rhombohedral lanthanum uranium oxide LaUO4 (R-3m) | DFT-r2SCAN | formation energy -3.75 eV per atom
tetragonal yttrium selenide Y4Se7 (P-42m) | optB86b-vdW | volume 23.8 Å³ per atom
cubic Ga8SbAs7 (F-43m), F interstitial | the study of a defect (r2SCAN, against HSE06's band edges) | defect's formation energy in mid-gap, under the growth that favours it 1.30 eV | interstitial's formation energy in mid-gap, from its element -2.41 eV
orthorhombic copper palladium sulfide CuPdS2 (Pmna), neutral missing S atom | DFT-r2SCAN | change of the net moment by a vacancy 0.00 μB
tetragonal Sc3MgRu2 intermetallic (P4/mmm) | r2SCAN, at 300 K with vibrations | volume at 300 K with vibrations by r2SCAN 19.09 Å³ per atom
Ba4TiN4 (P-1) | DFT-r2SCAN | volume 21.2 Å³ per atom
monoclinic Ag6In intermetallic (C2/m) | DFT-r2SCAN | formation energy -0.03 eV per atom
tetragonal HfPt5Al intermetallic (P4/mmm) | DFT-r2SCAN | volume 16.1 Å³ per atom